A Zr atom occupying a Nb lattice site (ZrNb) in ordered Rb₀.₃₇₅K₀.₆₂₅NbN₂ in P-1 was studied in the study of a defect (r2SCAN, against HSE06's band edges, with one trapped carrier's self-interaction removed), where its acceptor PL peak energy equals 2.53 eV.